HISS+SOC predicts that tetragonal Au4CuGaAs (P4/mmm, #123) (remark: doubtful: it relaxed to a cell whose proportions differ from the given one's by over 8%) has a D(E) averaged from about 0.2 eV below to about 0.2 eV above EF of 0.257 states/eV per atom.

optB88-vdW gives monoclinic BaAu2SnO2Se2 (C2, #5) a harmonic average of the effective mass of holes over crystal directions of 1.009 m₀.

r2SCAN+rVV10 gives monoclinic CoPtSe4 (P2/m, #10) (+1.5% axial strain in the [010] direction) a cell volume per atom of 19 A^3/atom.

SCAN gives tetragonal RuPdNi2Si2 (P4mm, #99) a ΔHf of -0.6 eV/atom.

DFT (LDA) gives Y2H2TeSe3 (Pm) (remark: doubtful: it includes the strain energy of another functional's geometry) a ΔH_mix relative to YHSe2 (P21/m) and YHTe2 (P21/m) of 22.54 meV per atom.

hybrid DFT (HSE06) predicts that hexagonal ordered SrAgP0.5As0.5 (P-6m2, #187) (P = 1 GPa) has a frequency of the lowest Γ-point optical mode (negative values denote imaginary frequencies) of 66.46 cm^-1.

DFT (r2SCAN) predicts that tetragonal LaRhGa3 (I4mm, #107) has a cell volume per atom of 20 A^3/atom.

DFT (r2SCAN) gives YSc3In2N6 (P3m1) (+3% biaxial strain in the (10-10) plane) a cell volume per atom of 13 A^3/atom.